With PBEsol, we obtain for Ti3CN2 [Cmcm] a volume of 9.5 Å³/atom.